| Crystal | Symmetry | System | Method | DOS near E$_F$ (about ±0.4 eV) [states/eV per atom] |
|---|---|---|---|---|
| Sn$_4$AgPt$_3$Ba$_2$ | P-4m2, No. 115 | - | PBEsol | 0.506 |
| IrTaHf$_2$ | P4/mmm, No. 123 | - | r2SCAN+SOC | 0.789 |
| GaRhZr$_4$ | I422, No. 97 | neutral rhodium antisite on the zirconium site (Rh$_{Zr}$), 24-atom supercell | r²SCAN | 0.974 |
| Pd$_3$PtLa$_4$ | Pmm2, No. 25 | indium incorporated on the palladium sublattice (In$_{Pd}$) (site 2 of 3), 16.7% In-doped | HSE06 | 0.592 |